Computed values

rhombohedral Ba6RhPd2Au in R3, #146, neutral Pd(i) center, 30-atom cell
functional: DFT (r2SCAN)
density of electronic states g(E) within roughly 0.4 eV on either side of the Fermi level: 0.542 states/eV per atom

triclinic Hf2ZrSnSe3S5 in P1, #1
functional: hybrid DFT (HSE06)
computed Eg: 0.46 eV

A15 Nb3Ge, Li(Nb) center, 1 in 24
functional: hybrid DFT (HSE06)
density of electronic states g(E) within roughly 0.4 eV on either side of the Fermi level: 0.698 states/eV per atom

layered LiNbO2, Ni(Li) center, 1 in 8
functional: DD-RSH-CAM
computed largest energy gap near the Fermi level: 2.027 eV
computed energy gap between occupied and unoccupied states: 0.000 eV
net magnetic moment of the simulation cell (spin only): 1 μ_B
maximum site-projected spin moment: 1.785 μ_B

orthorhombic PdAu14In in Amm2, #38
functional: r2SCAN+SOC
density of electronic states g(E) within roughly 0.4 eV on either side of the Fermi level: 0.287 states/eV per atom

9M-BaIrO3, In(Ir) center (site 3 of 4), 1 in 6
functional: DFT (r2SCAN)
density of electronic states g(E) within roughly 0.4 eV on either side of the Fermi level: 0.368 states/eV per atom
spin polarization around the Fermi energy: -25.78 %
net magnetic moment of the simulation cell (spin only): 3.914 μ_B
maximum site-projected spin moment: 0.750 μ_B

hexagonal La2Ni2GeSi in P-6m2, #187
functional: DFT (PBEsol)
density of electronic states g(E) within roughly 0.4 eV on either side of the Fermi level: 0.917 states/eV per atom

hexagonal Mg3RhPd2Ga3 in P-62m, #189, neutral Rh(Ga) center, 27-atom cell
functional: DFT (r2SCAN)
density of electronic states g(E) within roughly 0.4 eV on either side of the Fermi level: 0.409 states/eV per atom

monoclinic Zn4SbPN6 in Cm, #8
functional: DFT (PBEsol)
ρ_calc: 5.931 g/cc
mean nearest-neighbour distance: 1.845 Å
cell parameter a: 5.588 Å
unit-cell edge length b: 9.622 Å
c-axis lattice parameter: 5.190 Å
angle β between the conventional lattice vectors a and c: 90.48 °

trigonal AgSbTe2 in P-3m1, #164, neutral Te(Ag) center (site 1 of 2), 36-atom cell, from the pure elements
functional: DFT (r2SCAN)
E_form: 0.04 eV

monoclinic GaAlCl4 in P2_1/c, #14, (001)-oriented surface, 9.4 Å film
functional: HSE12
electron affinity (EA): 2.13 eV

MgBeSnPbP4 in I-4
functional: DFT (r2SCAN)
elastic modulus C33: 107.5 GPa
elastic modulus C44: 46.67 GPa
ΔH_mix relative to MgBeSn2P4 (I-4) and MgBePb2P4 (I-4): 6.635 meV atom⁻¹
Voigt-Reuss-Hill Poisson ratio ν_VRH: 0.268
aggregate compressional wave velocity VP: 5.111 km/s
transverse wave speed cT in a polycrystalline solid: 2.876 km/s

cubic InN, W(In) center, 1 in 27
functional: AM05
remark: doubtful
net magnetic moment of the simulation cell (spin only): 0.276 μ_B
maximum site-projected spin moment: 0.084 μ_B

Pb4SnS5 in R-3m, (11-20) surface, 4.2 Å film
functional: DFT (PBEsol)
mean nearest-neighbour distance: 2.669 Å
film thickness measured between the outermost atomic centers: 2.072 Å
minimum atomic pair distance r_min: 2.594 Å

tetragonal Sc3PdGa2 in P4/mmm, #123, (101)-oriented surface, 12.6 Å film
functional: DFT (PBEsol)
computed Eg: 0.00 eV

trigonal Cs2MgCrH6 in P-3m1, #164, neutral V(Cs) center, 30-atom cell, from the pure elements
functional: DFT (r2SCAN)
E_form: 1.04 eV